Crystal, Space group, Case, Functional, Remark, Result
HfO2, Pca21, "F on O's site next to Sc on Hf's site, charge -1, spin 1/2, on the O site with 3 Hf at a mean 2.10 Å, about C1 symmetry, nucleus: O with 4 Hf at 2.11 to 2.25 Å, 2.25 Å from the atom with the most spin", HSE06, this charge is never the stable one; the electron may be partly the host's own, isotropic ¹⁷O hyperfine coupling a -14.5 MHz; axial ¹⁷O hyperfine coupling b (A∥ = a + 2b) -6.85 MHz; quadrupole coupling eQVzz/h of ¹⁷O 1.13 MHz; field-gradient asymmetry η 0.84; net spin on the atom (in its Voronoi cell) 0.093 electrons; net s spin on the atom (in its PAW sphere) 0.002 electrons
monoclinic ZrO2, P21/c, "Cl on O's site next to interstitial H, charge +1, spin 1/2, on the O site with 3 Zr at a mean 2.09 Å, about C1 symmetry, nucleus: O with 4 Zr at 2.15 to 2.25 Å, 2.17 Å from the atom with the most spin", r2SCAN on HSE06 geometries, this charge is never the stable one; in a test radical the isotropic part was over 25% off the all-electron value, isotropic ¹⁷O hyperfine coupling a -2.13 MHz; axial ¹⁷O hyperfine coupling b (A∥ = a + 2b) -2.91 MHz
theta-Al2O3, -, "complex formed by Mg on the Al site and Mg on the Al site, charge +1, spin 3/2, on the Al site with 4 O at a mean 1.77 Å and the Al site with 6 O at a mean 1.93 Å, about C1 symmetry, nucleus: O with 1 Al at 1.88 Å and 2 Mg at 1.91 to 2.06 Å, with the most spin", r2SCAN on HSE06 geometries, in a test radical the isotropic part was over 25% off the all-electron value, isotropic ¹⁷O hyperfine coupling a -29.5 MHz; axial ¹⁷O hyperfine coupling b (A∥ = a + 2b) -37.9 MHz
HfZrO4, Pc, "N on O's site next to N on O's site, polar orthorhombic phase, Hf and Zr in alternate (001) planes, charge +1, spin 1/2, on the O site with 1 Hf and 2 Zr at a mean 2.11 Å and the O site with 1 Hf and 2 Zr at a mean 2.11 Å, about C1 symmetry, nucleus: O with 2 Hf at 2.13 to 2.25 Å and 2 Zr at 2.13 to 2.26 Å, 3.13 Å from the atom with the most spin", DD-PBE0 on HSE06 geometries, -, isotropic ¹⁷O hyperfine coupling a -4.11 MHz; axial ¹⁷O hyperfine coupling b (A∥ = a + 2b) -1.65 MHz; quadrupole coupling eQVzz/h of ¹⁷O -0.87 MHz; net spin on the atom (in its Voronoi cell) 0.007 electrons